Calculated properties

Task: estimate the PBEsol+SOC result for a Cu-on-Pt substitution (Cu_{Pt}) in hexagonal Mg₆PtGa₂ (P6̄2m) (25% Cu-doped).
Answer: electronic DOS in a window of about ±0.4 eV centered on the Fermi energy 0.346 states/eV per atom

Q: What does TM give for a neutral P vacancy (next to 5 Re) in Re3P4 (P-1) (35-atom cell)?
A: The electronic DOS in a window of about ±0.4 eV centered on the Fermi energy is 0.438 states/eV per atom.

Task: estimate the PBEsol result for orthorhombic Ti₂NbCo₄Ge₄ (Immm).
Answer: electronic DOS in a window of about ±0.4 eV centered on the Fermi energy 0.742 states/eV per atom and Ti₃Co₄Ge₄–Nb₃Co₄Ge₄ mixing energy (Immm endmembers as reference) -6.106 meV/atom

Task: estimate the r2SCAN result for neutral antisite Co on the Al sublattice (Co_{Al}) in tetragonal FeCo₂Al₄ (I4/mmm) (simulation box of 28 atoms) (remark: doubtful).
Answer: electronic DOS in a window of about ±0.4 eV centered on the Fermi energy 0.455 states/eV per atom, spin polarization around the Fermi energy -21.03 %, net μ_spin per cell 1.837 Bohr magnetons and highest spin magnetic moment among all atomic sites 1.917 Bohr magnetons

Task: estimate the LDA result for SrMgAl4 (P-3m1) (remark: doubtful).
Answer: electronic DOS in a window of about ±0.4 eV centered on the Fermi energy 0.503 states/eV per atom

Q: What does HSE12s give for trigonal TiMoSeTe₃ (P3m1)?
A: The electronic DOS in a window of about ±0.4 eV centered on the Fermi energy is 0.148 states/eV per atom.

Q: What does r2SCAN+D3(BJ)-ATM give for a neutral H interstitial in Ti3ZnN (P63/mmc) (30-atom cell)?
A: The electronic DOS in a window of about ±0.4 eV centered on the Fermi energy is 0.404 states/eV per atom.

Task: estimate the rev-vdW-DF2 result for a neutral missing Si atom (v_{Si}) (9-fold site) in tetragonal HfMoSi₄ (P4/mmm) (simulation box of 24 atoms).
Answer: electronic DOS in a window of about ±0.4 eV centered on the Fermi energy 0.398 states/eV per atom

Q: What does r2SCAN give for a Ga-on-Al substitution (Ga_{Al}) in beta1-Cu₃Al (1-in-8 replacement)?
A: The electronic DOS in a window of about ±0.4 eV centered on the Fermi energy is 0.263 states/eV per atom.

Q: What does r2SCAN give for orthorhombic Pd₄Cd₄Ag (Imm2)?
A: The electronic DOS in a window of about ±0.4 eV centered on the Fermi energy is 0.281 states/eV per atom and the Pd₄Ag₅–Pd₄Cd₅ mixing energy (I4/mmm endmembers as reference) is -29.33 meV/atom.

Q: What does HSE12s give for neutral antisite Sn on the Zn sublattice (Sn_{Zn}) in orthorhombic TiNbZnSn (Pmmm) (simulation box of 32 atoms)?
A: The electronic DOS in a window of about ±0.4 eV centered on the Fermi energy is 0.371 states/eV per atom.

Task: estimate the PBEsol result for a neutral missing Co atom (v_{Co}) in rhombohedral Co₂Pd₃ (R3̄m) (simulation box of 35 atoms).
Answer: electronic DOS in a window of about ±0.4 eV centered on the Fermi energy 1.217 states/eV per atom, spin polarization around the Fermi energy -39.03 %, net μ_spin per cell 29.33 Bohr magnetons and highest spin magnetic moment among all atomic sites 1.959 Bohr magnetons